r²SCAN+D3(BJ)-ATM run on InGa2Al3P6 (space group P3m1) (remark: doubtful) finished: effective mass of electrons = 0.21 m0
LDA run on Hg6Se5S (space group No. 5) finished: effective mass of electrons = 1.37 m0
TASK run on Sn2Ge2Se3Te (space group No. 6) (remark: doubtful) finished: effective mass of electrons = 0.41 m0
r2SCAN run on Li3TaSSe3 (space group No. 160) (remark: doubtful) finished: effective mass of electrons = 1.71 m0
HLE17 run on Cs2YSbTe4 (space group No. 10) (remark: doubtful) finished: effective mass of electrons = 0.34 m0
r2SCAN run on Sc3In3AlGaN8 (space group No. 10) finished: effective mass of electrons = 0.27 m0
PBEsol+D3 run on K2LiInCl6 (space group P-3m1) finished: effective mass of electrons = 0.57 m0
r2SCAN run on HgAg2SiS4 (space group I-42m) finished: effective mass of electrons = 0.18 m0
PBEsol run on CuGaBr4 (space group No. 82) finished: effective mass of electrons = 0.38 m0
r2SCAN run on K2ThSnSe4 (space group No. 10) finished: effective mass of electrons = 0.89 m0
PBEsol run on Rb5NaS2Te (space group No. 123) finished: effective mass of electrons = 0.35 m0
PBEsol+D3(BJ) run on Cs2BaZn2Se3S (space group No. 8) finished: effective mass of electrons = 0.26 m0